Calculated properties

When monoclinic AlB2N3 [Cm] (under 10 GPa) is calculated with r2SCAN+rVV10, the average volume per atom is 8.2 Å^3/atom.